Simulation summary

gas-phase dissociative ionization e⁻ + Al(vinyl)3 → Al(vinyl)2⁺ + C2H3 + 2 e⁻ / r2SCAN-D4//ωB97X-D3(BJ) (remark: not checked against measurements) / thermochemical onset at 0 K: 10.02 eV
amorphous In-Ga-Zn oxide (In:Ga:Zn = 5:1:6), Zn atom (neighbours O at 1.95, 1.99, 2.01 and 2.06 Å; H at 1.86 Å; nearest metal Zn at 2.85 Å; 1.86 Å from the defect) at interstitial H (charge -1; as H on metal; nearest metals Zn at 1.9 Å, In at 2.0 Å, In at 2.2 Å, Zn at 3.2 Å and Ga at 3.3 Å) / LAK ΔSCF on r2SCAN geometries (remark: not checked against measurements; a learned potential made the glass; usually not the lowest form at this charge; without the cell's charged background, about 0.2 eV higher per unit of positive charge) / Zn 2p core-level shift (CLS) from the mean Zn binding energy in the pristine film: -0.21 eV
cleavage of the Ge–Si bond by aqueous HF2⁻ in the GeH(SiH3)2-SiH3 cluster model of SiGe, 3 additional explicit water molecules, 1 M etchant, direct pathway without adduct formation / PBE0-D3(BJ)/SMD//B3LYP-D4 (remark: this method missed its lab check; ωB97M-V's barriers for Ge and SiGe are far above those from measured etch rates) / activation free energy at 25 °C (largest rise from the reactants or any earlier minimum): 175.0 kJ/mol / log₁₀(k_TST/s⁻¹) per bond (25 °C, [etchant] = 1 M): -17.9
Si(111), with one H on each top Si atom, ordered monolayer of the alkene C6H12 (Si-H* + R-CH=CH2 → Si-CH2CH2R*, R = butyl), 3.91 molecules per nm², 2 per cell / optB88-vdW on rev-vdW-DF2 geometries (remark: this kind of calculation missed its lab check; such changes were mostly too negative) / Φ_coated − Φ_uncoated (step in E_vac at zero band bending): -0.73 eV
amorphous In-Ga-Zn oxide (In:Ga:Zn = 1:1:2), Zn atom (neighbours O at 1.96, 1.98, 1.99 and 2.07 Å; nearest metal In at 2.98 Å; 2.23 Å from the defect) at an O vacancy (charge +1; the missing O was bonded to 1 Ga and 3 Zn; nearest metals Ga at 1.8 Å, Zn at 2.1 Å, Zn at 2.2 Å, Zn at 2.2 Å and In at 2.9 Å) / HSE06 on r2SCAN geometries (remark: a learned potential made the glass; it may ionize in a larger cell; this form is never the stable one in HSE06) / s-orbital spin population in the atom's PAW sphere: 0.005 electrons / p-electron spin moment of the atom within its PAW sphere: 0.005 electrons / l = 2 spin population in the atom's PAW augmentation sphere: 0.007 electrons
non-crystalline InGaZnO4 formed by cooling at 3 kelvin per picosecond, Ga atom (bonded to 4 O; 2.49 Å from the defect) at interstitial H (charge -1; as a hydroxyl; nearest metals Ga at 2.5 Å, Zn at 2.5 Å, In at 2.6 Å, In at 2.6 Å and Zn at 3.3 Å) / r²SCAN (remark: not checked against measurements; a learned potential made the glass; it may ionize in a larger cell; metals trap two of the electrons, and in HSE06 such forms are almost never as stable as charge +1; without the cell's charged background, about 0.2 eV higher per unit of positive charge; with the core hole its sign may differ) / Ga 1s binding energy shift in the initial-state approximation, relative to the Ga mean in the pristine film: -0.19 eV / initial-state Ga 1s core-level binding energy shift relative to the same atom in the defect-free structure: 0.04 eV
amorphous In-Ga-Zn oxide (In:Ga:Zn = 10:1:1), O atom (bonded to 3 In and 1 Zn; 3.33 Å from the defect) at interstitial H (charge -1; as H on metal; nearest metals In at 1.9 Å, In at 2.3 Å, In at 2.9 Å, Ga at 3.1 Å and Ga at 3.4 Å) / LAK on r2SCAN geometries (remark: such values missed their lab check; a learned potential made the glass; usually not the lowest form at this charge) / NQCC C_Q for ¹⁷O: -0.75 MHz
pristine monoclinic ZrO2(-111), surface Zr atom (bonded to 6 O, and to 2 F of the adsorbate; 0.4 Å below the adsorbate-free surface's top heavy atom) beside reacted XeF2 (split into Xe (on Zr) and 2 × F (on Zr)), surface coverage 0.75 nm⁻² / r2SCAN+rVV10 (remark: other products may be lower) / d_min(Zr–O): 2.01 Å / d_max(Zr–O): 2.64 Å / shortest surface–adsorbate Zr–F distance: 1.91 Å / longest surface–adsorbate Zr–F bond: 2.40 Å
iridium dioxide (space group P42/mnm), vacancy-mediated Ru diffusion, on the Ir sublattice, in a pair with one Ir vacancy / RPBE on r2SCAN geometries (remark: not checked against measurements; a lower path may be missing; activation energies built on it missed their lab check) / 3D migration barrier: 3.92 eV / maximum saddle-point energy of the dopant-moving jumps, with the lowest dopant–vacancy pair as zero: 3.61 eV
clean (0001) surface of β-Si3N4, C atom (in C9H24HfN3; bonded to 3 H, C and Hf) of the adsorbed product of the step Hf(NEtMe)4 → Hf(NEtMe)3* + NEtMe*, surface coverage 0.67 nm⁻² / r2SCAN+rVV10 (remark: the surface is metastable, as it has a lower form; the product may have lower forms) / d_min(C–H): 1.09 Å / d_max(C–H): 1.11 Å / r(C-C): 1.53 Å / C–Hf bond length: 2.57 Å / Δz above the uppermost heavy atom of the adsorbate-free surface: 1.9 Å
antiparallel HfS2 homobilayer switching from AbC AcB to AbC BaC stacking by interlayer sliding, strain: +2% biaxial, stacking order: bottom → top, anions: uppercase / DFT-LDA (remark: the same calculation in r2SCAN+rVV10 missed its lab check) / width of a shear stacking boundary according to the Frenkel-Kontorova model: 4.90 nm
amorphous HfO2 surface with an OH density of 6.7 nm⁻², inhibitor layer of CF3COOH (bound by CF3COOH + OH* → C2O2F3* + H2O), 1.19 nm² surface unit cell / rev-vdW-DF2//r2SCAN+rVV10 (remark: r2SCAN+rVV10 missed its lab check on layers' densities and losses; one patch of a glass that a learned potential made) / full-layer coverage, until sites run out or further molecules gain over 1.0 eV less than the first: 4.2 molecules per nm²
4-methylamino-3-penten-2-one adsorbed on α-cristobalite SiO2(101) with 4.9 single silanols per nm², molecular adsorbate, areal density 0.61 nm⁻² / r2SCAN+rVV10 / E_def(surface): 0.37 eV / energy cost of distorting the adsorbate from its free geometry to its adsorbed geometry: 0.07 eV / interaction energy of the strained adsorbate and surface in the distortion/interaction analysis: -1.69 eV / non-local van der Waals contribution to the adsorption energy: -0.40 eV
gas-phase dissociation SiCl2(NHMe2) → SiCl2 + HNMe2 / ωB97M-V//ωB97X-D3(BJ) (remark: not checked against measurements) / dissociation energy at 0 K: 1.17 eV
gallium(III) phosphide, Au on the Ga site (AuGa), spin magnetic moments of 2 and 1 μB in charge states 0 and -1, respectively / r²SCAN (remark: the spin is unsure; such energies were too low in their lab check) / vertical PL energy, conduction band electron captured by the defect at q = 0: 1.29 eV / E_abs for electron photoemission to the conduction band from q = -1 (vertical): 1.52 eV / vertical photoluminescence energy for hole capture at charge -1: 0.32 eV / optical ionization energy (vertical) for hole detrapping from charge 0: 0.56 eV
a-In-Zn-O (cation ratio In:Zn = 1:2), O atom (bonded to 1 In and 3 Zn; 3.47 Å from the defect) at an O vacancy holding one H (charge -1; as H on metal; the missing O was bonded to 4 In; nearest metals In at 1.9 Å, In at 2.2 Å, In at 2.3 Å, In at 2.7 Å and Zn at 2.9 Å) / LAK on r2SCAN geometries (remark: such values missed their lab check; a learned potential made the glass; it may ionize in a larger cell; metals trap two of the electrons, and in HSE06 such forms are almost never as stable as charge +1) / NQCC C_Q for ¹⁷O: 2.89 MHz
pair of neutral Re atoms in vacuum, lowest-energy electronic solution found, head-on encounter, energy as E_CM / scalar-relativistic PBE0 (remark: not checked against measurements) / minimum internuclear distance at a collision energy of 300 eV: 0.984 Å / minimum internuclear distance at a collision energy of 1000 eV: 0.761 Å / minimum internuclear distance at a collision energy of 3000 eV: 0.580 Å
amorphous Ga2O3 (a-Ga2O3), O atom (neighbours Ga at 1.85 Å (which has 4 O), Ga at 1.88 Å (4 O), Ga at 1.92 Å (4 O); 2.38 Å from the defect) at an O vacancy (charge +2; the missing O was bonded to 3 Ga; nearest metals Ga at 2.4 Å, Ga at 2.4 Å, Ga at 3.0 Å, Ga at 3.2 Å and Ga at 3.5 Å), broadening of 1 eV, energy axis shifted so the ZnO peak matches experiment / r2SCAN with a full core hole (remark: such values missed their lab check; a learned potential made the glass; includes a lasting rearrangement of the glass) / rising-edge energy at 0.25 Mb in the O K-edge absorption spectrum: 532.88 eV / centroid energy of the O K-edge absorption spectrum between 528 and 548 eV: 538.87 eV / X-ray absorption peak energy E_p (O K edge, 1st of 3 peaks): 535.0 eV / energy of the 2nd of 3 maxima in the oxygen K-edge X-ray absorption spectrum: 538.9 eV / O K-edge XAS peak energy E_peak (3rd of 3): 545.2 eV
gaseous IrH(MeCp)(CH3) / ωB97X-D3(BJ) / permanent electric dipole moment (μ): 3.27 D
hydroxylated rutile-SnO2(110) carrying 4.7 terminal OH nm⁻² and 4.7 bridging OH nm⁻², reaction O-H* + InEt3 → O-InEt2* + C2H6 (first ligand exchange), surface cell area 1.29 nm² / r2SCAN+rVV10 (remark: other bonds change too; sensitive to the slab's thickness) / ZPE contribution to the surface reaction barrier E_a, referenced to the adsorbed reactant: -0.12 eV / zero-point energy correction to the transition-state energy relative to the separated reactants: -0.11 eV / ZPE contribution to the adsorption energy of the precursor state before reaction: 0.01 eV / zero-point vibrational contribution to the energy of reaction, from isolated reactants to isolated products: 0.04 eV
the gas-phase dissociative ionization e⁻ + Nb(NtBu)H2 → NbH2 + NtBu⁺ (rearranged) + 2 e⁻ / CCSD(T)//ωB97X-D3(BJ) (remark: not checked against measurements; some of this molecule's thresholds have a large triples correction) / thermochemical onset at 0 K: 12.14 eV
bare Ir(111) surface, N atom (in N2; bonded to N) of reacted N2O (split into N2 (on Ir) and O (on Ir)), surface coverage 0.98 nm⁻² / r2SCAN ΔSCF on r2SCAN+rVV10 geometries (remark: other products may be lower) / nitrogen 1s electron binding energy below the Fermi level after calibration against a single experimental peak: 398.95 eV
SiHCl3 on tetragonal WSi2(112) with Si termination / rev-vdW-DF2 (remark: this method missed its lab check) / binding energy to the surface (negative if bound): -0.40 eV / E_form (ref. HCl(g), SiH4(g), H2(g)): -2.82 eV
wurtzite ZnO (space group P63mc), interstitial Cu / HSE (remark: a lower state may be missing; this method missed its lab check on levels) / ZPL of the conduction-band-to-defect transition (initial charge state +2): 1.97 eV / Franck-Condon shift d_FC for capture of an electron by a center of charge +2: 1.47 eV